Calculated properties

Compound; Symmetry; System; Functional; Remark; E_form [eV]
TiMo6Al; C2/m; neutral interstitial oxygen (O_{i}), 24-atom supercell, elemental reference states; PBEsol; -; -1.68
YAlO2S; P4mm; neutral missing sulfur atom (V_{S}), 40-atom supercell, elemental reference states; r2SCAN+D3(BJ)-ATM; -; 5.23
Si6Ge5Sn; Pm; neutral interstitial lithium (Li_{i}), 24-atom supercell, elemental reference states; PBEsol; -; 0.01
Ga3B5N4As4; Cm; neutral Ga-on-As antisite (site 3 of 4), 32-atom cell, from the pure elements; rev-vdW-DF2; doubtful: it includes the strain energy of another functional's geometry; 0.95
HgZn6S5Se2; R3m; neutral missing zinc atom (V_{Zn}) (site 4 of 6), 42-atom supercell, elemental reference states; MACE-MPA-0+D3(BJ) (machine-learned potential); -; 3.78
Ta2WMoP4; P-6m2; neutral Ta vacancy, 32-atom cell, from the pure elements; MACE-MPA-0 (machine-learned potential); -; 2.70
Hf5Te8; C2/m; neutral missing hafnium atom (V_{Hf}) (site 3 of 3), 26-atom simulation cell, Hf-rich chemical potentials; HSE06; doubtful: it includes the strain energy of another functional's geometry; 1.60
Cd2Zn4S3Se3; P3m1; neutral missing sulfur atom (V_{S}) (site 3 of 3), 48-atom supercell, elemental reference states; TM; doubtful: it includes the strain energy of another functional's geometry; 3.72
Na3InP2O8; C2/m; neutral interstitial helium (He_{i}), 42-atom supercell, elemental reference states; r2SCAN; -; 0.62
Sc3SiS2; Immm; neutral interstitial hydrogen (H_{i}), 30-atom supercell, elemental reference states; HSE06; doubtful: it includes the strain energy of another functional's geometry; 0.56
Ca3Ni8In; R3m; neutral missing nickel atom (V_{Ni}) (site 1 of 4), 36-atom supercell, elemental reference states; rMS-RPBEl; doubtful: it includes the strain energy of another functional's geometry; 1.21
BaGe3Se4; Pm; neutral missing selenium atom (V_{Se}) (site 4 of 4), 32-atom supercell, elemental reference states; AM05; doubtful: it includes the strain energy of another functional's geometry; 2.25
Sc6ReO12; R-3; neutral interstitial helium (He_{i}), 38-atom supercell, elemental reference states; PBEsol; -; 1.24
SrCaIr2Si2; P4mm; neutral antisite calcium on the strontium sublattice (Ca_{Sr}), 24-atom supercell, elemental reference states; PBEsol; -; -0.12
SrSnGeO5; C2/c; neutral missing tin atom (V_{Sn}), 32-atom supercell, elemental reference states; MACE-MPA-0 (machine-learned potential); doubtful; 11.20
InGaF6; P-31c; neutral antisite indium on the gallium sublattice (In_{Ga}), 48-atom supercell, elemental reference states; HSE06; doubtful: it includes the strain energy of another functional's geometry; 0.84
WV3SeTe7; R3m; neutral V vacancy (site 2 of 3), 36-atom cell, from the pure elements; rVV10; doubtful: the cells may differ in a second way, such as a distortion that only some of them made, so their differences needn't come from the stated change; 1.82
LiLa3Ti4O12; Cm; neutral missing lanthanum atom (V_{La}) (11-fold site), 40-atom supercell, elemental reference states; HSE06; doubtful: it includes the strain energy of another functional's geometry; 3.06
CaY6Se8; Fm-3m; neutral Ca vacancy, 60-atom cell, from the pure elements; MS0; doubtful: it includes the strain energy of another functional's geometry; 1.82
Hf2Fe7; C2/m; neutral interstitial oxygen (O_{i}), 36-atom simulation cell, Hf-rich chemical potentials; optPBE-vdW; doubtful: it includes the strain energy of another functional's geometry; -3.14
Sr2Ca3Zn2; P-1; neutral antisite strontium on the calcium sublattice (Sr_{Ca}) (3-fold site), 35-atom supercell, elemental reference states; rev-vdW-DF2; doubtful: it includes the strain energy of another functional's geometry; 0.09
potassium dichloroiodate; R-3m; neutral native iodine interstitial (I_{i}), 28-atom supercell, elemental reference states; HSE06; -; 0.85
Y6P5As; C2/m; neutral interstitial argon (Ar_{i}), 36-atom supercell, elemental reference states; PET-OMat-S (machine-learned potential); -; 4.81
Ba2Ag3ZnAl4; P-4m2; neutral antisite zinc on the aluminum sublattice (Zn_{Al}) (site 3 of 3), 30-atom supercell, elemental reference states; r2SCAN+SOC; doubtful: it includes the strain energy of another functional's geometry; -0.11